Task: estimate the DFT (r2SCAN) result for a (111)-oriented surface of YB$_{6}$ (yttrium boride) [Pm-3m] (film thickness 4.7 Å).
Answer: E$_{surf}$ 1.58 J m-2

Task: estimate the DFT (PBEsol) result for Li$_{2}$AgSn intermetallic [F-43m] (remark: doubtful: it includes the strain energy of another functional's geometry).
Answer: heat of formation -0.40 eV atom⁻¹

Q: What does HSE06@PBE give for Be1 Cd1 Hg1 S4 Zn1 [Cm]?
A: The calculated band-gap energy is 1.77 eV.

Task: estimate the DFT (PBEsol) result for substitutional H on the F site in CaCrF$_{4}$ (calcium chromium fluoride) [I4/mcm] (substitution level 1/16).
Answer: calculated width of the largest electronic gap close to E$_{F}$ 1.558 eV and calculated gap between the highest occupied and lowest unoccupied levels 1.558 eV